At the r2SCAN level, a Zn atom (bonded to 3 O and 1 H; to 4 O without the defect; 1.83 Å from the defect) at interstitial H (charge -1; as H on metal; nearest metals Ga at 1.7 Å, Zn at 1.8 Å, Zn at 2.1 Å, Zn at 3.3 Å and Ga at 3.7 Å) in a-InGaZnO₄ (low density, 5.53 g/cc) (remark: not checked against measurements; a learned potential made the glass; usually not the lowest form at this charge; includes a lasting rearrangement of the glass; without the cell's charged background, about 0.2 eV higher per unit of positive charge; with the core hole its sign may differ) shows an initial-state zinc 1s core-electron binding energy minus its mean value in the film without defects of -0.25 eV and a defect-induced initial-state shift in the Zn 1s binding energy of the same atom of 0.32 eV.